DFT results

r2SCAN+rVV10 predicts that Bi8RuSb3S16Br4 (No. 12) has a volume of 23.9 Å³ per atom.
r2SCAN with the RPA's correction gives V_O^{0} in ScAl(BO3)2 (No. 148) an energy of a vacancy of O with the RPA's correction of 7.09 eV.
r2SCAN gives YBiTe3 (No. 160) an electronic permittivity by r2SCAN of 13.21.
r2SCAN+rVV10 predicts that CuSbS3 (No. 62) has a bulk modulus of 30 GPa.
r2SCAN gives CdIn4As4Se (No. 8) a volume of 28.6 Å³ per atom.
In the lab, AlSb (phase not stated) shows a band gap of 1.6 eV (indirect, conduction minimum near X). HSE06+D3 gives wurtzite AlSb a calculated band gap of 1.64 eV.
r2SCAN+rVV10 gives La3InTe6 (No. 36) a density of 5.88 g/cm³, an energy above competing phases of 40 meV/atom and a cohesive energy of 4.52 eV/atom.
r2SCAN gives spinel CdCr2O4 a shear modulus of 56 GPa and a Young's modulus of 152 GPa.
r2SCAN gives the (20-1) surface plane of SrZnAl (No. 12) a work function of 2.45 eV.
r2SCAN+rVV10 predicts that CaAu2In (No. 225) has a magnetic moment of 0.00 μB per atom.
r2SCAN predicts that the (103) surface plane of SrMg5Ge2 (No. 71) has a work function of 3.89 eV.
HSEsol predicts that ordered Mg0.5Zn0.5SnAs2 (No. 82) has a calculated band gap of 0.95 eV.